Simulation summary

Within DFT-r2SCAN, Lu2Si2O7 [C2/m] is found to have an ε$_{s}$ of 8.5.
Within r2SCAN+U, Bi$_{2}$CoAlO$_{6}$ [R3] is found to have an ε$_{s}$ of 48.4.
ScGaO$_{3}$ [P6$_{3}$cm] was studied in DFT-r2SCAN, where its ε$_{s}$ equals 14.8.
Within DFT-r2SCAN, cadmium hafnate [R$\bar{3}$] is found to have an ε$_{s}$ of 15.2.
LuPaO$_{4}$ [I4$_{1}$/amd] was studied in DFT-r2SCAN, where its ε$_{s}$ equals 22.5.
Within DFT-r2SCAN, Bi$_{2}$Hg$_{5}$Si$_{4}$F$_{36}$ [P$\bar{3}$] is found to have an ε$_{s}$ of 6.6.
RbNaMg$_{2}$H$_{6}$ [P4/mmm] was studied in DFT-r2SCAN, where its ε$_{s}$ equals 19.5.